First-principles data

Calculations on CaLaIrCu (Amm2) with DFT-r2SCAN yield a density of states within about 0.2 eV of the Fermi level of 0.533 states/eV per atom and a mean Fermi velocity of 4.189 10⁵ m/s.
Calculations on Mg₄IrCu (I422) (at a pressure of 7.5 GPa) with AM05 yield a density of states within about 0.2 eV of the Fermi level of 0.217 states/eV per atom.
Calculations on Ti₂TaAl₅ (I4/mmm) with DFT-PBEsol yield a density of states within about 0.2 eV of the Fermi level of 0.626 states/eV per atom, a shear modulus (Hill average) of 79.81 GPa, a Young's modulus (Hill average) of 198.3 GPa, an elastic constant C11 of 195.3 GPa, an elastic constant C12 of 102.8 GPa and an elastic constant C13 of 87.62 GPa.
Calculations on TaRh2Al (P4/mmm) with DFT-HSE06 yield a density of states within about 0.2 eV of the Fermi level of 0.384 states/eV per atom, a mean Fermi velocity of 7.548 10⁵ m/s, a shear modulus (Hill average) of 119.5 GPa, a Young's modulus (Hill average) of 308.0 GPa, an elastic constant C11 of 421.8 GPa and an elastic constant C12 of 143.4 GPa.